Simulation summary

According to DFT-r2SCAN, HfTa$_2$Cr$_8$Al in P3m1, no. 156 has an interband contribution to ε$_2$ at 0.5 eV of 69, an interband contribution to ε$_2$ at 0.75 eV of 55, an interband contribution to ε$_2$ at 1 eV of 56, an interband contribution to ε$_2$ at 1.25 eV of 44, an interband contribution to ε$_2$ at 1.5 eV of 41 and an interband contribution to ε$_2$ at 2 eV of 36.
According to DFT-HSE06, TaNb2WSe8 in Imm2 has a calculated E$_g$ (direct) of 0.39 eV.
At the DFT-r2SCAN level, ErP$_3$O$_9$ in Cc, no. 9 shows a volume per atom of 14.5 Å^3/atom.
At the DFT-r2SCAN level, ZrNi$_6$Ga in P4/mmm, no. 123 shows an average Bader volume of Zr of 11.9 Å3, an average Bader volume of Ni of 12.1 Å3 and an average Bader volume of Ga of 11.1 Å3.
At the r²SCAN+rVV10 level, C8H8N4O2S in Cc shows a H–N nearest-neighbor distance of 1.05 Å, a C–H nearest-neighbor distance of 1.08 Å, a nearest-neighbour N–N distance of 1.29 Å, a C–N nearest-neighbor distance of 1.33 Å, a nearest-neighbour C–C distance of 1.39 Å and an O–S nearest-neighbor distance of 1.45 Å.
At the DFT-r2SCAN level, diopside-type CaMgGe$_2$O$_6$ shows a stiffness coefficient c$_{11}$ of 206 GPa, a stiffness coefficient c$_{12}$ of 70.7 GPa, a stiffness coefficient c$_{13}$ of 66.1 GPa, a stiffness coefficient c$_{22}$ of 154 GPa, a stiffness coefficient c$_{23}$ of 62.8 GPa and a stiffness coefficient c$_{33}$ of 220 GPa.
At the DFT-r2SCAN level, Zn$_2$Ga$_2$Sn in I4/mmm, no. 139 shows a volume per atom of 18.9 Å^3/atom.
According to DFT-HSE06, Na3CeF8 in Pm-3m has a calculated band gap in one spin channel of 5.15 eV.
At the DFT-r2SCAN level, Mg$_6$CuAg in I4/mmm, no. 139 shows an unscreened free-carrier plasma energy ħω_p of 7.30 eV, a minimum unscreened plasma energy over polarizations of 7.12 eV, a lowest-energy plasmon of 10.72 eV, a −Re(ε)/Im(ε) at a wavelength of 633 nm of 1.5, an opaque-surface solar absorptance α$_{sol}$ of 17 % and a visible transmittance T$_{vis}$ at a film thickness of 10 nm of 19 %.
According to DFT-r2SCAN, Y$_3$Mg$_3$Au$_2$Al in P$\bar{6}$2m, no. 189 has a lightness (L*) of 83, a CIELAB a* of 1, a b* coordinate in CIELAB colour space of 2 and a chroma in the CIE L*a*b* colour space of 2.
At the DFT-r2SCAN level, Hf$_3$NiIr$_2$ZnGa$_2$ in Amm2, no. 38 shows a partial DOS of Hf 5d states at E$_F$ per eV and Hf atom of 0.79, a partial DOS of Ni 3d states at E$_F$ per eV and Ni atom of 0.57, a partial DOS of Ir 5d states at E$_F$ per eV and Ir atom of 0.42, a partial DOS of Zn 3d states at E$_F$ per eV and Zn atom of 0.014, a partial DOS of Ga 4s states at E$_F$ per eV and Ga atom of 0.025 and a partial DOS of Ga 4p states at E$_F$ per eV and Ga atom of 0.54.
According to DFT-r2SCAN, Na$_4$MgH$_6$ in Cc, no. 9 has a Mg–H nearest-neighbor distance of 1.86 Å and a Na–H nearest-neighbor distance of 2.15 Å.
At the DFT-r2SCAN level, FeIr$_2$Pt in P2/m, no. 10 shows a ΔE$_f$ of -0.13 eV atom⁻¹.
According to r²SCAN+rVV10, C$_{11}$H$_{16}$O$_2$ in P2$_1$, no. 4 has a volume per atom of 7.9 Å^3/atom.
According to DFT-r2SCAN, Ag$_7$Ga in Fm$\bar{3}$m, no. 225 has an interband contribution to ε$_2$ at 0.5 eV of 85, an interband contribution to ε$_2$ at 0.75 eV of 58, an interband contribution to ε$_2$ at 1 eV of 42, an interband contribution to ε$_2$ at 1.25 eV of 19, an interband contribution to ε$_2$ at 1.5 eV of 12 and an interband contribution to ε$_2$ at 2 eV of 7.2.
According to DFT-r2SCAN, Ta$_4$Mn$_5$Al in P4/mmm, no. 123 has a net spin magnetic moment including spin–orbit interaction of 5.68 μB per formula unit.